DFT results

TlTiTaO₅ (space group Pnma, orthorhombic) by r2SCAN → crystal density 7.34 g cm⁻³, energy above the convex hull of competing phases 36 meV per atom, cohesive energy 6.38 eV per atom
NaNO₃ (space group P4₃32, cubic) by r2SCAN+rVV10 → crystal density 1.18 g cm⁻³, energy above the convex hull of competing phases 82 meV per atom, cohesive energy 3.86 eV per atom; vs experimental value: NaNO3 (G0_1 type, R-3c): density = 2.257 g/cm³; NaNO3 (R-3c): cohesive energy = 1795.4 kJ/mol (enthalpy of atomisation at 298.15 K)
NiCu₄Zn (space group C2, monoclinic) by r2SCAN → crystal density 9.10 g cm⁻³, energy above the convex hull of competing phases 29 meV per atom, cohesive energy 3.67 eV per atom, Fermi-level density of states 0.36 per eV per atom
EuSc₂₂HfTe₁₂S₂₄ (space group Pmm2, orthorhombic) by r2SCAN+rVV10 → crystal density 3.99 g cm⁻³, energy above the convex hull of competing phases 43 meV per atom, cohesive energy 5.34 eV per atom
Cu₇Ta₂Nb₃VO₁₈ (space group C2/m, monoclinic) by r2SCAN → crystal density 5.77 g cm⁻³, energy above the convex hull of competing phases 62 meV per atom, cohesive energy 5.87 eV per atom
Fe2O3 (space group C2/m) by r2SCAN+U → crystal density 4.85 g cm⁻³, energy above the convex hull of competing phases 46 meV per atom; vs experimental value: Fe2O3 (hematite, R-3c): density = 5.1 g/cm³ (natural mineral)
Ni₅Al₂O₈ (space group Immm, orthorhombic) by r2SCAN+U → crystal density 5.66 g cm⁻³, energy above the convex hull of competing phases 70 meV per atom
KYHfTiO₆ (space group P2₁/c, monoclinic) by r2SCAN+rVV10 → crystal density 5.77 g cm⁻³, energy above the convex hull of competing phases 8 meV per atom, cohesive energy 6.89 eV per atom
Sc₃Ni₆Al₂ (space group Im-3m, cubic) by r2SCAN → crystal density 5.76 g cm⁻³, energy above the convex hull of competing phases -5 meV per atom, cohesive energy 4.87 eV per atom, Fermi-level density of states 0.56 per eV per atom
ThCo2 (space group P6/mmm) by r2SCAN+rVV10 → crystal density 10.47 g cm⁻³, energy above the convex hull of competing phases 48 meV per atom, cohesive energy 5.46 eV per atom, Fermi-level density of states 0.97 per eV per atom
CaCoAs2O7 (space group P21/c) by r2SCAN+U → crystal density 4.16 g cm⁻³, energy above the convex hull of competing phases 11 meV per atom
CoBe2Al4 (space group Cmcm) by r2SCAN → crystal density 3.45 g cm⁻³, energy above the convex hull of competing phases 96 meV per atom, cohesive energy 3.97 eV per atom, Fermi-level density of states 0.18 per eV per atom